DFT results

| Formula | Space group | System | Theory | Remark | Result |
|---|---|---|---|---|---|
| ScRh2NiB (scandium rhodium nickel boride) | P4/mmm | (110) plane strained biaxially by +3% | HSE06 | - | V/N 13.4 Å^3/atom |
| Mg2Zn3Te5 (magnesium zinc telluride) | I-4m2 | uniaxial [110] strain of +1.5% | LDA | - | V/N 29.3 Å^3/atom |
| Mn-Al compound Mn5Al3 | Im-3m | - | HSE06 | - | V/N 15.7 Å^3/atom |
| Sr2ThLi2S5 (strontium thorium lithium sulfide) | C2/m | - | MACE-MPA-0 (machine-learned potential) | - | frequency of the lowest Γ-point optical mode (negative values denote imaginary frequencies) 60.67 cm-1 |
| Hg2ZnSeTe2 | Imm2 | - | mBJ | - | calculated smallest valence-to-conduction band gap at the same k-point 0.448 eV |
| Na3ClBr2 | P-3m1 | - | PBEsol+SOC | - | heat of formation -1.73 eV/atom |
| Sc2Ga3AlN6 (scandium gallium aluminum nitride) | Cmmm | - | HSE06 | - | calculated smallest valence-to-conduction band gap at the same k-point 2.236 eV |
| SrCaMgTe3 (strontium calcium magnesium telluride) | C2/c | - | AK13 | - | directionally averaged hole effective mass (harmonic mean) 0.521 m_0 |
| ScZn2SbSO5 | P1 | - | LDA | doubtful: it includes the strain energy of another functional's geometry | heat of formation -2.01 eV/atom |
| Ba3Cd3SbAs2H3 | R3 | - | PET-OMAD-S (machine-learned potential) | - | G_Hill 23.98 GPa; polycrystalline Young's modulus (Hill) 59.95 GPa; elastic modulus C11 93.55 GPa; elastic modulus C12 33.56 GPa; elastic modulus C13 23.96 GPa; elastic modulus C33 42.08 GPa |
| PdGaO2 (palladium gallium oxide) | R-3m | - | LDA | - | V/N 10.9 Å^3/atom |
| Sc-Fe-Ru compound Sc2FeRu | P4/mmm | - | PBEsol | - | electronic density of states near the Fermi level (within about 0.4 eV) 1.162 states/eV per atom; spin polarization ratio near the Fermi energy -55.35 %; highest Γ-point phonon frequency of the simulation cell 276.4 cm-1; highest spin magnetic moment among all atomic sites 1.374 μB |